Calculated properties

At the r2SCAN+rVV10 level, a neutral Cu antisite on the Zn site (5-fold site) in Ca$_2$Cu$_4$Zn$_3$Al (P-4m2, #115) (30-atom cell) shows a density of electronic states g(E) within roughly 0.4 eV on either side of the Fermi level of 0.417 states/eV per atom.